Computed values

Formula, System, Theory, Remark, Result
"AlN(0001), with three F for every four top Al atoms", "surface Al atom (bonded to 3 N, and to C of the adsorbate; 1.7 Å below the adsorbate-free surface's top heavy atom; Al-N 1.88 Å, Al-adsorbate C 2.13 Å) beside intact adsorbed GaMe3, coverage 1.00 per nm²", HSE06 ΔSCF on r2SCAN+rVV10 geometries, "its lab check passed, but had no case like this; the slab has an unscreened polarization field; the slab's own field lowers the top's lines by roughly 0.55 eV against the substrate's; its calibration, in a metal, may not carry over; at best metastable, as a reacted form is lower; a bond of the surface opens", "Al 2p3/2 BE (vs. E_vac of the adsorbate-free surface, one-point calibration to experiment) 80.43 eV"
reaction HCOOH* → HCO* + OH* on Ir(211) precovered with 1.6 (MeCp) per nm², in-plane cell area 1.82 nm², harmonic transition-state theory on optB88-vdW//rev-vdW-DF2, the same calculation in rev-vdW-DF2 missed its lab check on clean surfaces' barriers; any barrier to entering the layer is left out, "log10 γ (reaction probability per gas-phase collision with the surface, no blocking by the layer, 300 °C) 0.0"
3C-gallium phosphide, "chromium atom occupying a gallium lattice site (Cr_Ga), charge -2, spin 5/2, about Td symmetry, nucleus: P with 4 Ga at 2.35 to 2.36 Å, 9.74 Å from the atom with the most spin, mean of 12 alike", r2SCAN on HSE06 geometries, the isotropic part lacks core polarization, ³¹P Fermi contact hyperfine constant 2.21 MHz; dipolar ³¹P hyperfine coupling T (A∥ = A_iso + 2T) 0.10 MHz
amorphous In-Ga oxide (In:Ga = 3:1), "In atom (bonded to 5 O; to 4 O without the defect; 2.99 Å from the defect) at interstitial H (charge -1; as a hydroxyl; nearest metals In at 2.6 Å, In at 2.6 Å, In at 3.0 Å, In at 3.0 Å and Ga at 3.2 Å)", HSE06 on r2SCAN geometries, "such values missed their lab check, which had only other elements; a learned potential made the glass; it may ionize in a larger cell; metals trap two of the electrons, and in HSE06 such forms are almost never as stable as charge +1; includes a lasting rearrangement of the glass", ¹¹⁵In quadrupolar coupling constant C_Q 323 MHz